Simulation summary

Compound & Symmetry & Case & Functional & Remark & Result \\
\hline
Nb4Ba3O12 & Im-3m, no. 229 & - & r2SCAN meta-GGA & - & product of λ and the phonons' mean square energy in r2SCAN, with any correction for spin-orbit coupling 493 meV²; logarithmic mean energy of the phonons that couple in r2SCAN, with any correction for spin-orbit coupling 39.1 meV \\
Ta6Mg3O11 & P-3m1, no. 164 & temperature: 300 & r2SCAN meta-GGA & - & lattice thermal conductivity along c at 300 K by the Boltzmann equation in r2SCAN 13.58 W/(m K) \\
SrErS2 & R-3m & - & r2SCAN meta-GGA & - & shear modulus 50 GPa; Young's modulus 124 GPa \\
BeSc3B3S(0001) surface & P3m1, no. 156 & - & r2SCAN meta-GGA & - & surface energy 1.6 J/m2 \\
AuCdAgGeTe4 & I-4, no. 82 & temperature: 300, bands: hse06 & Boltzmann transport at a constant relaxation time (r2SCAN's bands fitted to HSE06's, with spin-orbit coupling) & - & Seebeck coefficient without doping at 300 K -64 μV/K \\
ZrInS3 & P-31m, no. 162 & - & r2SCAN+rVV10 & - & shear modulus 19 GPa; Young's modulus 44 GPa \\
CuMgVO5H & P212121, no. 19 & - & r2SCAN meta-GGA & - & bulk modulus 98 GPa \\
MoTiC2 & R-3m, no. 166 & - & r2SCAN meta-GGA & - & theoretical band gap 0.0 eV \\
Pt3LaSe4 & Pm-3n, no. 223 & - & r2SCAN meta-GGA & - & mean linear thermal expansion at 300 K in the full quasi-harmonic approximation by r2SCAN 7.2 10⁻⁶/K; share of the positive part of the expansion at 300 K that modes with a negative Grüneisen parameter cancel, by r2SCAN 13 %; estimated high-temperature thermal pressure coefficient by r2SCAN 2.28 MPa/K \\
Ti3Ge & Cmcm & - & r2SCAN meta-GGA & the magnetic order is undecided & largest atomic moment 0.76 μB; magnetisation 0.00 T; size of the spin polarisation at Fermi level 0.00 %; lead of parallel spins over the best other order -1 meV per magnetic atom \\
phe-beryllium phosphorus nitride & - & - & r2SCAN meta-GGA & - & bulk modulus 238 GPa \\
In2Cu2Pd5 & P42/mnm, no. 136 & - & r2SCAN meta-GGA & - & volume 15 Å³/atom \\